Calculated properties

Q: What does rev-vdW-DF2 give for the reaction Ru(CH3)Cp(CO)2* → Ru(CH2)Cp(CO)2* + H* on Ru(0001) (remark: it probably has a faster way to split)?
A: The d_TS(C-H), breaking bond is 1.46 angstrom, the magnitude of the imaginary frequency at the transition state in the rigid-slab approximation is 675 cm-1, the Q_ads^TS (Bader, net) is -0.87 e and the zero-point energy correction to the forward activation energy is -0.14 eV.

Task: estimate the rev-vdW-DF2 result for the surface reaction Ir(CH2CHCH2)(CO)3(ads) + O(ads) → Ir(CH2CCH2)(CO)3(ads) + OH(ads) on Ir(111) (remark: the barrier may be far too high, as the path may not begin at the reactant's lowest pose).
Answer: d_TS(C-H), breaking bond 1.34 angstrom, H-O bond length in the transition state (forming bond) 1.31 angstrom, magnitude of the imaginary frequency at the transition state in the rigid-slab approximation 1428 cm-1, Q_ads^TS (Bader, net) -0.92 e and zero-point energy correction to the forward activation energy -0.18 eV

Task: estimate the rev-vdW-DF2 result for the step from cyclo[C(CHCH)CCHCHCH]* and O* (initial state) to cyclo[C(CHC)CCHCHCH]* and OH* (final state) on the Rh(211) facet.
Answer: d_TS(C-H), breaking bond 1.31 angstrom, H-O bond length in the transition state (forming bond) 1.39 angstrom, magnitude of the imaginary frequency at the transition state in the rigid-slab approximation 1365 cm-1, Q_ads^TS (Bader, net) -1.27 e and zero-point energy correction to the forward activation energy -0.15 eV

Q: What does rev-vdW-DF2 give for the reaction CH3CH2C(O)CHCHCHCH* → CH3CH2C(O)CHCHCCH* + H* on Mo(110)?
A: The d_TS(C-H), breaking bond is 1.43 angstrom, the magnitude of the imaginary frequency at the transition state in the rigid-slab approximation is 695 cm-1, the Q_ads^TS (Bader, net) is -2.18 e and the zero-point energy correction to the forward activation energy is -0.14 eV.

Task: estimate the rev-vdW-DF2 result for H atom transfer from adsorbed CH3C(CH3)NCHC to the Si-terminated CoSi2(111) surface, leaving CH3C(CH2)NCHC*.
Answer: d_TS(C-H), breaking bond 1.59 angstrom, magnitude of the imaginary frequency at the transition state in the rigid-slab approximation 1031 cm-1, Q_ads^TS (Bader, net) -1.51 e and zero-point energy correction to the forward activation energy -0.19 eV

Q: What does rev-vdW-DF2 give for the surface reaction CH2C(O)CHC(O)CHO(ads) + O(ads) → CH2C(O)CHC(O)CO(ads) + OH(ads) on Cu(111)?
A: The d_TS(C-H), breaking bond is 1.40 angstrom, the H-O bond length in the transition state (forming bond) is 1.20 angstrom, the magnitude of the imaginary frequency at the transition state in the rigid-slab approximation is 1126 cm-1, the Q_ads^TS (Bader, net) is -1.71 e and the zero-point energy correction to the forward activation energy is -0.16 eV.

Q: What does rev-vdW-DF2 give for the reaction Ti(N(CH3)2)2Cl2* → Ti(CH3NCH2)(N(CH3)2)Cl2* + H* on Al-terminated γ-TiAl(110)?
A: The d_TS(C-H), breaking bond is 1.58 angstrom, the magnitude of the imaginary frequency at the transition state in the rigid-slab approximation is 1072 cm-1, the Q_ads^TS (Bader, net) is -2.02 e and the zero-point energy correction to the forward activation energy is -0.21 eV.

Task: estimate the rev-vdW-DF2 result for the H-transfer step from adsorbed CH3C(O)O to the Ni(111) surface, CH3C(O)O* → CH2C(O)O* + H*.
Answer: d_TS(C-H), breaking bond 1.53 angstrom, magnitude of the imaginary frequency at the transition state in the rigid-slab approximation 841 cm-1, Q_ads^TS (Bader, net) -0.84 e and zero-point energy correction to the forward activation energy -0.19 eV

Q: What does rev-vdW-DF2 give for the reaction CH2NC* → CHNC* + H* on Co/Si-terminated CoSi(100)?
A: The d_TS(C-H), breaking bond is 1.71 angstrom, the magnitude of the imaginary frequency at the transition state in the rigid-slab approximation is 654 cm-1, the Q_ads^TS (Bader, net) is -1.05 e and the zero-point energy correction to the forward activation energy is -0.14 eV.

Q: What does rev-vdW-DF2 give for H abstraction from adsorbed cyclo[CH2CH2CH2CH2CH2CH2] giving adsorbed cyclo[CH2CH2CH2CH2CH2CH] and adsorbed H on Si-terminated C54-TiSi2(111)?
A: The d_TS(C-H), breaking bond is 1.82 angstrom, the magnitude of the imaginary frequency at the transition state in the rigid-slab approximation is 234 cm-1, the Q_ads^TS (Bader, net) is -0.59 e and the zero-point energy correction to the forward activation energy is -0.15 eV.

Q: What does rev-vdW-DF2 give for CH3C(CH3)NCCH3* → CH3C(CH2)NCCH3* + H* on the Al-terminated θ-CuAl2(001) surface?
A: The d_TS(C-H), breaking bond is 1.76 angstrom, the magnitude of the imaginary frequency at the transition state in the rigid-slab approximation is 652 cm-1, the Q_ads^TS (Bader, net) is -2.23 e and the zero-point energy correction to the forward activation energy is -0.20 eV.

Task: estimate the rev-vdW-DF2 result for the surface reaction CH2CH* → C2H2* + H* on the Ni-terminated δ-Ni2Si(100) surface (axes b < a < c).
Answer: d_TS(C-H), breaking bond 1.74 angstrom, magnitude of the imaginary frequency at the transition state in the rigid-slab approximation 701 cm-1, Q_ads^TS (Bader, net) -1.05 e and zero-point energy correction to the forward activation energy -0.17 eV

Q: What does rev-vdW-DF2 give for the elementary step cyclo[CCHCHCHCH]* → cyclo[CCCHCHCH]* + H* on the Al/Ir-terminated IrAl(110) surface?
A: The d_TS(C-H), breaking bond is 1.43 angstrom, the magnitude of the imaginary frequency at the transition state in the rigid-slab approximation is 602 cm-1, the Q_ads^TS (Bader, net) is -1.16 e and the zero-point energy correction to the forward activation energy is -0.13 eV.

Q: What does rev-vdW-DF2 give for the reaction cyclo[CCHCH2CH2CHCH]* → cyclo[CCHCH2CHCHCH]* + H* on Co(0001)?
A: The d_TS(C-H), breaking bond is 1.47 angstrom, the magnitude of the imaginary frequency at the transition state in the rigid-slab approximation is 826 cm-1, the Q_ads^TS (Bader, net) is -0.72 e and the zero-point energy correction to the forward activation energy is -0.14 eV.

Q: What does rev-vdW-DF2 give for CH3CH2C* → CH3CHC* + H* on Ni/Si-terminated NiSi(111)?
A: The d_TS(C-H), breaking bond is 1.56 angstrom, the magnitude of the imaginary frequency at the transition state in the rigid-slab approximation is 820 cm-1, the Q_ads^TS (Bader, net) is -1.76 e and the zero-point energy correction to the forward activation energy is -0.14 eV.

Q: What does rev-vdW-DF2 give for CH2OH* → CHOH* + H* on Al/Sc-terminated Al3Sc(111)?
A: The d_TS(C-H), breaking bond is 1.66 angstrom, the magnitude of the imaginary frequency at the transition state in the rigid-slab approximation is 1082 cm-1, the Q_ads^TS (Bader, net) is -1.42 e and the zero-point energy correction to the forward activation energy is -0.17 eV.

Q: What does rev-vdW-DF2 give for H atom transfer from adsorbed CH2NH to the Al-terminated Al3Ta(110) surface, leaving CHNH*?
A: The d_TS(C-H), breaking bond is 1.49 angstrom, the magnitude of the imaginary frequency at the transition state in the rigid-slab approximation is 355 cm-1, the Q_ads^TS (Bader, net) is -1.45 e and the zero-point energy correction to the forward activation energy is -0.17 eV.

Q: What does rev-vdW-DF2 give for the CH3CHCH* → CH3CCH* + H* step on the Si-terminated IrSi(011) slab (axes b < a < c)?
A: The d_TS(C-H), breaking bond is 1.62 angstrom, the magnitude of the imaginary frequency at the transition state in the rigid-slab approximation is 596 cm-1, the Q_ads^TS (Bader, net) is -1.32 e and the zero-point energy correction to the forward activation energy is -0.15 eV.